Computed values

crystal & space group & theory & result \\
\hline
ClF$_7$Ge$_2$ & R3m, rhombohedral & HSE & calculated smallest direct gap 6.23 eV \\
BaLi$_2$MgN$_2$ & P$\bar{4}$m2, tetragonal & r²SCAN & E$_{form}$ -0.6 eV/atom \\